- ZnAgCa [Ima2]: DFT (r2SCAN) interband imaginary permittivity ε″ at 0.5 eV 87, interband imaginary permittivity ε″ at 0.75 eV 58, interband imaginary permittivity ε″ at 1 eV 30, interband imaginary permittivity ε″ at 1.25 eV 32, interband imaginary permittivity ε″ at 1.5 eV 22, interband imaginary permittivity ε″ at 2 eV 14
- InZnAuPd [F-43m]: DFT (r2SCAN) interband imaginary permittivity ε″ at 0.5 eV 26, interband imaginary permittivity ε″ at 0.75 eV 5.9, interband imaginary permittivity ε″ at 1 eV 2.4, interband imaginary permittivity ε″ at 1.25 eV 1.2, interband imaginary permittivity ε″ at 1.5 eV 0.73, interband imaginary permittivity ε″ at 2 eV 3.6
- Ru2LaGe2B [P4/mmm]: DFT (r2SCAN) interband imaginary permittivity ε″ at 3 eV 14, interband imaginary permittivity ε″ at 5 eV 13
- MgPd6Ga5 [Cmmm]: DFT (r2SCAN) interband imaginary permittivity ε″ at 0.5 eV 70, interband imaginary permittivity ε″ at 0.75 eV 21, interband imaginary permittivity ε″ at 1 eV 8.7, interband imaginary permittivity ε″ at 1.25 eV 5.6, interband imaginary permittivity ε″ at 1.5 eV 4.8, interband imaginary permittivity ε″ at 2 eV 4.4
- Zn16CuLa2 [R3m]: DFT (r2SCAN) interband imaginary permittivity ε″ at 3 eV 12, interband imaginary permittivity ε″ at 5 eV 6.6
- ZnNi8P2 [P-1]: DFT (r2SCAN) interband imaginary permittivity ε″ at 0.5 eV 83, interband imaginary permittivity ε″ at 0.75 eV 59, interband imaginary permittivity ε″ at 1 eV 44, interband imaginary permittivity ε″ at 1.25 eV 32, interband imaginary permittivity ε″ at 1.5 eV 26, interband imaginary permittivity ε″ at 2 eV 17
- SnNb14Ti [P4/mmm]: DFT (r2SCAN) interband imaginary permittivity ε″ at 0.5 eV 110, interband imaginary permittivity ε″ at 0.75 eV 68, interband imaginary permittivity ε″ at 1 eV 57, interband imaginary permittivity ε″ at 1.25 eV 38, interband imaginary permittivity ε″ at 1.5 eV 28, interband imaginary permittivity ε″ at 2 eV 19
- Zn11IrHf [C2/m]: DFT (r2SCAN) interband imaginary permittivity ε″ at 3 eV 18, interband imaginary permittivity ε″ at 5 eV 8.1
- CoCuS4 [P2/m]: DFT (r2SCAN) interband imaginary permittivity ε″ at 3 eV 8.5, interband imaginary permittivity ε″ at 5 eV 5.4
- BiTi2Hf [P4/mmm]: DFT (r2SCAN) interband imaginary permittivity ε″ at 0.5 eV 34, interband imaginary permittivity ε″ at 0.75 eV 28, interband imaginary permittivity ε″ at 1 eV 26, interband imaginary permittivity ε″ at 1.25 eV 24, interband imaginary permittivity ε″ at 1.5 eV 23, interband imaginary permittivity ε″ at 2 eV 25
- BaCa2MgZn4 [R-3m]: DFT (r2SCAN) interband imaginary permittivity ε″ at 3 eV 6.1, interband imaginary permittivity ε″ at 5 eV 3.0
- RhNb2Zr2 [I4/mmm]: DFT (r2SCAN) interband imaginary permittivity ε″ at 0.5 eV 89, interband imaginary permittivity ε″ at 0.75 eV 72, interband imaginary permittivity ε″ at 1 eV 54, interband imaginary permittivity ε″ at 1.25 eV 43, interband imaginary permittivity ε″ at 1.5 eV 36, interband imaginary permittivity ε″ at 2 eV 26